DFT results

Task: estimate the r2SCAN result for SrOsO4 (Pbcm).
Answer: number of electrons in occupied 5d states per Os atom 5.1, osmium 5d band centre (filled states only, Fermi level at zero) -5.47 eV, number of electrons in occupied 2p states per O atom 4.9 and oxygen 2p band centre (filled states only, Fermi level at zero) -4.18 eV

Task: estimate the r2SCAN result for KSbIF3 (P-1).
Answer: number of electrons in occupied 3p states per K atom 6.0, VBM-referenced center of mass of the occupied K 3p partial DOS -12.28 eV, number of electrons in occupied 5s states per Sb atom 1.7, VBM-referenced center of mass of the occupied Sb 5s partial DOS -6.77 eV, number of electrons in occupied 5p states per Sb atom 1.4 and VBM-referenced center of mass of the occupied Sb 5p partial DOS -4.48 eV

Q: What does r2SCAN give for CrNiRh2 (Pmmm)?
A: The enthalpy of formation is -0.05 eV/atom.

Q: What does r2SCAN+U give for Mg2V3O8 (P63mc)?
A: The Curie temperature (Tc) is 50 K, the magnetic transition temperature from mean-field theory (MFT) is 114 K, the asymptotic Curie temperature is 114 K, the magnon energy bandwidth is 88 meV, the magnon stiffness constant D is 48 meV Å² and the A_ex is 0.42 pJ/m.

Task: estimate the r2SCAN result for TiVGeC (P-3m1).
Answer: Im ε_inter at ħω = 3 eV 16 and Im ε_inter at ħω = 5 eV 15

Task: estimate the r2SCAN result for NbVMo14 (Cmmm).
Answer: plasma energy 7.51 eV, Fermi velocity v_F (rms) 8.24 ×10⁵ m/s, resistivity–mean free path product (ρλ) 7.63 ×10⁻¹⁶ Ω m², lowest free-carrier plasma energy 7.07 eV, maximum Drude plasma frequency 7.73 eV and resistivity–mean free path product along the best axis 7.27 ×10⁻¹⁶ Ω m²

Task: estimate the r2SCAN+rVV10 result for SrPt4Bi12 (Im-3).
Answer: R at λ = 450 nm 56 %, R at λ = 550 nm 61 %, R at λ = 633 nm 62 % and R at λ = 650 nm 62 %

Q: What does r2SCAN+U give for LaMn3Sc4O12 (Im-3)?
A: The average volume of lanthanum atoms by Bader partitioning is 17.4 Å^3, the average volume of manganese atoms by Bader partitioning is 9.5 Å^3, the average volume of scandium atoms by Bader partitioning is 8.0 Å^3 and the average volume of oxygen atoms by Bader partitioning is 12.6 Å^3.

Q: What does r2SCAN+U+rVV10 give for SrAgMnCl6 (P-31c)?
A: The average Ag Bader charge is 0.79 e, the average Sr Bader charge is 1.63 e, the average Mn Bader charge is 1.53 e and the average Cl Bader charge is -0.66 e.

Q: What does r2SCAN give for FeCuSb2 (P-3m1)?
A: The unscreened Drude plasma frequency ħω_p is 4.33 eV, the ħω of the lowest plasmon is 16.14 eV, the −Re(ε)/Im(ε) at a wavelength of 633 nm is 0.35, the α_s (opaque sample) is 34 %, the daylight transmission at 10 nm thickness is 19 % and the ⟨ε_2^inter⟩ (800–2500 nm) is 52.

Q: What does r2SCAN+rVV10 give for Ba2SrPbSe4 (P2/m)?
A: The volume per atom is 32.8 A^3/atom.

Task: estimate the r2SCAN result for Nd2CdGe2 (P4/mbm) (remark: metallic, and in good metals electrons carry most of the heat).
Answer: Pugh's ductility index (B/G) 1.64, longitudinal sound velocity v_L 4.24 km/s, transverse acoustic velocity 2.45 km/s, average sound velocity 2.72 km/s, Debye temp. 280 K and κ_min 0.61 W m⁻¹ K⁻¹